First-principles data

| Compound | Case | Theory | Remark | 200 °C forward rate constant, log10(k/s⁻¹) | 300 °C forward rate constant, log10(k/s⁻¹) | 400 °C forward rate constant, log10(k/s⁻¹) | log₁₀(k_−1/s⁻¹), reverse step, per site with θ = 1 for each reacting adsorbate, T = 300 °C |
|---|---|---|---|---|---|---|---|
| reaction Ru(dmpd)* → Ru* + dmpd* on Ru(0001) | dmpd: 2,4-dimethylpentadienyl | harmonic transition-state theory on r2SCAN+rVV10//rev-vdW-DF2 | the same calculation in rev-vdW-DF2 missed its lab check on barriers; the barrier may be too low, as DFT didn't follow the whole path | 4.3 | 5.6 | 6.5 | 2.1 |
| the reaction MoHCp(CO)* → MoH(CO)* + (Cp)* on Mo(110) | - | harmonic transition-state theory on optB88-vdW//rev-vdW-DF2 | the same calculation in rev-vdW-DF2 missed its lab check on barriers; the barrier may be too low, as DFT didn't follow the whole path; a much lower path may exist | -4.8 | -1.8 | 0.2 | 1.1 |